First-principles data

rutile SnO2 (space group P42/mnm), In on Sn's site next to In on Sn's site, charge -1, spin 1/2, about Cs symmetry, nucleus: Sn with 6 O at 2.05 to 2.08 Å, 4.76 Å from the atom with the most spin, mean of 2 alike by DD-PBE0 on HSE06 geometries (remark: the isotropic part lacks core polarization) → a_iso(¹¹⁹Sn) 15.3 MHz, anisotropic ¹¹⁹Sn hyperfine coupling constant b (A∥ = a + 2b) -0.97 MHz